Within an optimally tuned hybrid (PBE-based, with a spin-orbit correction), Ba4Sb2O (space group Pnma) is found to have a calculated excess of the least direct gap over the band gap, by the optimally tuned hybrid of 0.13 eV. KLaCu2Sb2S6 (space group Pmn21) was studied in an optimally tuned hybrid (PBE-based, with a spin-orbit correction), where its calculated excess of the least direct gap over the band gap, by the optimally tuned hybrid equals 0.11 eV. Within an optimally tuned hybrid (PBE-based), coesite (silica) is found to have a calculated excess of the least direct gap over the band gap, by the optimally tuned hybrid of 0.20 eV, a tuned share of exact exchange at short range of 39.5 % and a spread of the Wannier function that it's tuned on of 1.36 Å². LiAg2SbS4 (space group I-4) was studied in an optimally tuned hybrid (PBE-based, with a spin-orbit correction), where its calculated excess of the least direct gap over the band gap, by the optimally tuned hybrid equals 0.00 eV. OsSi2P4 (space group Pc) was studied in an optimally tuned hybrid (PBE-based, with a spin-orbit correction), where its calculated excess of the least direct gap over the band gap, by the optimally tuned hybrid equals 0.33 eV. Within an optimally tuned hybrid (PBE-based, with a spin-orbit correction), Hg3ZnS4 (space group I-42m) is found to have a calculated excess of the least direct gap over the band gap, by the optimally tuned hybrid of 0.00 eV. AcWN3 (space group P41) was studied in an optimally tuned hybrid (PBE-based, with a spin-orbit correction), where its calculated excess of the least direct gap over the band gap, by the optimally tuned hybrid equals 0.56 eV. SnOF2 (space group Pnma) was studied in an optimally tuned hybrid (PBE-based, with a spin-orbit correction), where its calculated excess of the least direct gap over the band gap, by the optimally tuned hybrid equals 0.00 eV. DyIn3O6 (space group I212121) was studied in an optimally tuned hybrid (PBE-based) (remark: 4f levels left out), where its calculated excess of the least direct gap over the band gap, by the optimally tuned hybrid equals 0.02 eV, its tuned share of exact exchange at short range equals 23.6 % and its spread of the Wannier function that it's tuned on equals 1.20 Å². Within an optimally tuned hybrid (PBE-based, with a spin-orbit correction), LiAgGa2O4 (space group P-3m1) is found to have a calculated excess of the least direct gap over the band gap, by the optimally tuned hybrid of 1.22 eV. HgAl2S4 (space group Fd-3m) was studied in an optimally tuned hybrid (PBE-based, with a spin-orbit correction), where its calculated excess of the least direct gap over the band gap, by the optimally tuned hybrid equals 0.00 eV. CsSbSe2 (space group P-1) was studied in an optimally tuned hybrid (PBE-based, with a spin-orbit correction), where its calculated excess of the least direct gap over the band gap, by the optimally tuned hybrid equals 0.06 eV.